Simulation summary

Calculations on orthorhombic Ca$_2$Pd$_2$Si (Immm) with r²SCAN yield a Pd–Si nearest-neighbor distance of 2.48 Å and a Ca–Pd nearest-neighbor distance of 3.06 Å. Calculations on monoclinic NaH$_3$ (C2/m) with r²SCAN+rVV10 yield a first-neighbor distance r(H–H) of 0.75 Å and a Na–H nearest-neighbor distance of 2.26 Å. Calculations on orthorhombic ordered Rb$_{0.75}$Li$_{0.25}$Pb (Cmcm) with r²SCAN yield a Li–Pb nearest-neighbor distance of 2.97 Å, a first-neighbor distance r(Pb–Pb) of 3.05 Å and a Rb–Pb nearest-neighbor distance of 3.67 Å. With r²SCAN, we obtain for orthorhombic Y$_6$Rh$_5$Ga (Immm) an Y–Rh nearest-neighbor distance of 2.95 Å and an Y–Ga nearest-neighbor distance of 3.01 Å. Calculations on monoclinic Ba$_3$Ag$_2$In$_4$ (C2/m) with r²SCAN yield an Ag–In nearest-neighbor distance of 2.94 Å, a first-neighbor distance r(In–In) of 3.01 Å, a Ba–In nearest-neighbor distance of 3.44 Å and a Ba–Ag nearest-neighbor distance of 3.49 Å. Calculations on triclinic C$_{13}$H$_{14}$ClN$_3$O$_3$Pt (P$\bar{1}$) with r²SCAN+rVV10 yield a N–Pt nearest-neighbor distance of 1.94 Å and a H–Cl nearest-neighbor distance of 2.29 Å. Calculations on monoclinic K$_3$UV$_2$Se$_6$ (C2/m) with r²SCAN+rVV10 yield a V–Se nearest-neighbor distance of 2.66 Å, a U–Se nearest-neighbor distance of 2.80 Å and a K–Se nearest-neighbor distance of 3.16 Å. With r²SCAN, we obtain for monoclinic AgZnGaAl$_2$ (P2$_1$/m) a Zn–Ga nearest-neighbor distance of 2.60 Å, an Ag–Al nearest-neighbor distance of 2.68 Å and a Zn–Al nearest-neighbor distance of 2.68 Å. With r²SCAN, we obtain for CsCl-type YbIr an Yb–Ir nearest-neighbor distance of 2.91 Å. Calculations on W4Cr (I4/m) with r²SCAN yield a W–Cr nearest-neighbor distance of 2.67 Å. With r²SCAN+U+rVV10, we obtain for FeICl5 (C2/c) a Fe–Cl nearest-neighbor distance of 2.16 Å and an I–Cl nearest-neighbor distance of 2.57 Å. With r²SCAN+rVV10, we obtain for triclinic C$_{11}$H$_{10}$BF$_2$IN$_2$ (P$\bar{1}$) a C–H nearest-neighbor distance of 1.08 Å, a C–N nearest-neighbor distance of 1.35 Å, a first-neighbor distance r(C–C) of 1.37 Å, a B–F nearest-neighbor distance of 1.39 Å and a C–I nearest-neighbor distance of 2.07 Å. Calculations on monoclinic LaBiSe$_3$ (P2$_1$/m) with r²SCAN+rVV10 yield a Bi–Se nearest-neighbor distance of 2.86 Å and a La–Se nearest-neighbor distance of 2.98 Å. Calculations on orthorhombic Sr$_2$NiRhGa$_4$ (Amm2) with r²SCAN yield a Ni–Ga nearest-neighbor distance of 2.44 Å, a Rh–Ga nearest-neighbor distance of 2.54 Å, a Sr–Ni nearest-neighbor distance of 3.00 Å and a Sr–Rh nearest-neighbor distance of 3.02 Å. With r²SCAN+rVV10, we obtain for orthorhombic BaSrMgSe$_3$ (Pnma) a Mg–Se nearest-neighbor distance of 2.52 Å, a Sr–Se nearest-neighbor distance of 3.21 Å and a Ba–Se nearest-neighbor distance of 3.23 Å. With r²SCAN, we obtain for cubic Sr$_4$AgTi$_3$O$_{12}$ (Im$\bar{3}$m) a Ti–O nearest-neighbor distance of 1.91 Å, an Ag–O nearest-neighbor distance of 2.03 Å and a Sr–O nearest-neighbor distance of 2.78 Å.